When the HfSSe-on-HfS2 bilayer with the HfSSe layer ordered Se-Hf-S upward, in the intermediate stacking midway between AbC AbC and AbC BcA (site letters run upward, cations lowercase and anions uppercase, layers constrained to equal in-plane lattice constants) is calculated with rev-vdW-DF2 (remark: not checked against measurements), the electrostatic potential step (vacuum above minus below) is 17.1 mV.
When a GaSe-supported ZrSSe layer (Se-Zr-S bottom to top) in AbbA AcB registry (site letters run upward, cations lowercase and anions uppercase, layers constrained to equal in-plane lattice constants) is calculated with HSE06-D3(BJ) on r2SCAN+rVV10 geometries (remark: not checked against measurements), the electrostatic potential step (vacuum above minus below) is -26.9 mV.
When a bilayer of GaSe-type Ga2SSe (S-Ga-Ga-Se from the bottom) on SnS2 midway between AbC AbbA and AbC BccB stacking (site letters run upward, cations lowercase and anions uppercase, layers constrained to equal in-plane lattice constants) is calculated with optB86b-vdW (remark: not checked against measurements), the electrostatic potential step (vacuum above minus below) is 310.5 mV.